First-principles data

O6ScSr2Ta in C2/c, monoclinic, (001) plane strained biaxially by +0.5%; DFT-PBEsol; energy relative to the unstrained cell: 0.537 meV/atom; mean in-plane stress, positive in tension: 1.407 GPa
ordered Ge0.5Sn0.5Se2, two-dimensional (2D) nanosheet, strained +1.6% along both in-plane axes; DFT (LDA); energy relative to the unstrained cell: 5.363 meV/atom; mean in-plane stress, positive in tension: 1.415 N/m
AlN in F-43m, +2% biaxial strain in the (111) plane; DFT-PBEsol; energy relative to the unstrained cell: 12.21 meV/atom; mean in-plane stress, positive in tension: 9.155 GPa
Pb4S2SeTe in Pm, +2.25% biaxial strain in the (100) plane; DFT (LDA); energy relative to the unstrained cell: 5.913 meV/atom; mean in-plane stress, positive in tension: 1.449 GPa
HfN6Nb5 in P-6m2, hexagonal, +2.4% [11-20] uniaxial strain, lateral dimensions fixed; MACE-MPA-0 (machine-learned potential); energy relative to the unstrained cell: 10.86 meV/atom; uniaxial stress, positive in tension: 12.95 GPa
ZrTi4N5 in I4/m, -4.5% uniaxial strain along [100], other dimensions held; MACE-MPA-0 (machine-learned potential); energy relative to the unstrained cell: 35.66 meV/atom; uniaxial stress, positive in tension: -27.09 GPa
Ga3V3N8 in P-6, +0.8% uniaxial strain along [11-20]; DFT-PBEsol; energy relative to the unstrained cell: 0.279 meV/atom; uniaxial stress, positive in tension: 0.889 GPa
L12 Fe3Pt in Pm-3m, +2% biaxial strain in the (001) plane; EAM (force field); energy relative to the unstrained cell: -0.339 meV/atom; mean in-plane stress, positive in tension: -1.310 GPa
Nb4C3Hf in P63/mmc, -1.5% biaxial strain in the (0001) plane; PET-OMAD-S (machine-learned potential); energy relative to the unstrained cell: 6.971 meV/atom; mean in-plane stress, positive in tension: -5.588 GPa
trigonal Te in P3221, -0.8% biaxial strain in the (0001) plane; r2SCAN+D3(BJ); energy relative to the unstrained cell: 0.405 meV/atom; mean in-plane stress, positive in tension: -0.189 GPa
zinc-blende cadmium sulfide in F-43m, cubic, uniaxial [001] strain of +1%; PBE+D3; energy relative to the unstrained cell: 0.208 meV/atom; uniaxial stress, positive in tension: 0.265 GPa
Ag3AsSe3 in R3c, rhombohedral, (0001) plane strained biaxially by -1%; PET-MAD-S 1.6 (machine-learned potential); energy relative to the unstrained cell: 0.480 meV/atom; mean in-plane stress, positive in tension: -0.295 GPa
Al2La3O9Ti in P4/mmm, tetragonal, (001) plane strained biaxially by +1%; PET-OMat-S (machine-learned potential); energy relative to the unstrained cell: 2.439 meV/atom; mean in-plane stress, positive in tension: 3.328 GPa
KLaTi2O6 in P4/mmm, -3% biaxial strain in the (100) plane; PET-OMat-S (machine-learned potential); energy relative to the unstrained cell: 26.55 meV/atom; mean in-plane stress, positive in tension: -12.37 GPa
ordered Mg0.5Cd0.5Al2O4 in F-43m, cubic, (001) plane strained biaxially by -3%; SevenNet-0 (machine-learned potential); energy relative to the unstrained cell: 10.93 meV/atom; mean in-plane stress, positive in tension: -5.886 GPa
ordered Ge0.9Si0.1 in R3m, rhombohedral, +2.4% biaxial (0001) strain at constant perpendicular cell length; PET-OMAD-S (machine-learned potential); energy relative to the unstrained cell: 12.71 meV/atom; mean in-plane stress, positive in tension: 3.516 GPa